Simulation summary

crystal & symmetry & method & result \\
\hline
Ag4TeO5 & C2/c & DFT-r2SCAN & volume 13.7 Å³ per atom \\
Ca$_{2}$Ge$_{3}$O$_{8}$ & C2/m & HSEsol & magnetic moment per atom 0.00 Bohr magnetons per atom \\